crystal  symmetry  functional  result
tetragonal YRuSb2  P4/nmm, No. 129  r²SCAN  K0 87 GPa
orthorhombic TlHgAsS3  Cmce, No. 64  r2SCAN+rVV10  Tl 6s electron count per atom (filled states) 1.9; occupied Tl 6s band center relative to the valence band maximum -4.11 eV; Tl 6p electron count per atom (filled states) 1.0; Hg 5d electron count per atom (filled states) 9.9; occupied Hg 5d band center relative to the valence band maximum -6.40 eV; As 4s electron count per atom (filled states) 1.7